{"compound": "gas-phase dissociation YCp2(SiH3) → YCp(SiH3) + Cp", "method": "B2GP-PLYP-D3(BJ)//ωB97X-D3(BJ)", "remark": "not checked against measurements", "bond dissociation energy at 0 K [eV]": 4.91}